First-principles data

Hg replacing In in ordered In0.5Ga0.375Al0.125Se (No. 111) (on 1 of 8 sublattice sites) was studied in DFT-PBEsol, where its substitution energy equals 0.7 eV. Within DFT (LDA), ordered Sc5Sb1.5As1.5 (No. 189) is found to have a density of states within about 0.4 eV of the Fermi level of 0.831 states/eV per atom. Within DFT-PBEsol, the (010) surface of SrZnO2 (Pnma) (8.3 Å film) is found to have a surface energy of 1.4 J/m2. Ga replacing Zn in intermetallic Sc2RuZn4 (No. 129) (on 1 of 16 sublattice sites) was studied in DFT-r2SCAN, where its lattice constant a equals 6.725 Å, its lattice constant c equals 4.970 Å, its mean distance from the doped site to its 11 nearest neighbours equals 2.801 Å and its change in volume per atom equals 0.397 %. The (110) surface of Y5Ru4Ni (P4/mmm) (9.5 Å film) was studied in DFT-HSE06 (remark: doubtful: it includes the strain energy of another functional's geometry), where its surface energy equals 1.7 J/m2. Within WC, a neutral Ge antisite on the Li site (site 2 of 2) in Li2PbGeCl6 (No. 146) (40-atom supercell, elemental reference states) (remark: doubtful: it includes the strain energy of another functional's geometry) is found to have a defect formation energy of 4.5 eV. Within DFT-r2SCAN, a neutral Ag vacancy (12-fold site) in SrAg9Zn3 (P-1) (26-atom cell) is found to have a mean outward shift of the defect site's first shell of neighbours of -0.043 Å and a largest shift of a host atom of 0.130 Å. Within DFT-PBEsol, a neutral In vacancy (site 1 of 2) in intermetallic Pd12AuIn3 (No. 123) (32-atom supercell) is found to have a density of states within about 0.4 eV of the Fermi level of 0.916 states/eV per atom.